Simulation summary

tetragonal Ca2RuRhGe2 (space group No. 115)
functional: PBEsol+SOC
remark: doubtful: it includes the strain energy of another functional's geometry
ΔHf: -0.68 eV/atom

SrGe2 (space group I41/amd)
functional: DFT-LDA
ΔHf: -0.54 eV/atom

hexagonal AlZr3 (space group No. 187)
functional: DFT (PBEsol)
ΔHf: -0.10 eV/atom

2H-niobium diselenide (space group No. 194)
functional: HSE06 hybrid DFT
remark: doubtful: it includes the strain energy of another functional's geometry
ΔHf: -0.97 eV/atom

hexagonal TiVC2 (space group No. 187)
functional: r2SCAN meta-GGA
remark: doubtful: it includes the strain energy of another functional's geometry
ΔHf: -0.65 eV/atom

trigonal TiSi5C6 (space group No. 156)
functional: DFT (PBEsol)
ΔHf: -0.20 eV/atom

monoclinic CuAgIn (space group No. 9)
functional: MS0
ΔHf: -0.01 eV/atom

hexagonal Al2C (space group No. 194)
functional: HSE06+D3(BJ)
ΔHf: -0.07 eV/atom

monoclinic P2SSe2 (space group No. 12)
functional: rVV10
ΔHf: -0.03 eV/atom

ScHfSnN (space group P-3m1)
functional: DFT (PBEsol)
ΔHf: -1.29 eV/atom

monoclinic BaCaSn2Te4 (space group No. 10)
functional: PET-OMAD-S (machine-learned potential)
ΔHf: -0.93 eV/atom

monoclinic Co2NiPt3Cu6 (space group No. 12)
functional: HSE06 hybrid DFT
ΔHf: -0.12 eV/atom